{"formula": "hexagonal ordered UAs0.5P0.5", "sg": "P6_3/mmc", "xc": "DFT-r2SCAN", "mass per unit volume [g/cm^3]": 9.81, "cohesive energy of the solid [eV per atom]": 5.43, "density of states at the Fermi energy [per eV per atom]": 0.461}
{"formula": "rhombohedral Al2Ca3O6", "sg": "R-3c", "xc": "r2SCANh", "calculated electronic band gap [eV]": 6.12}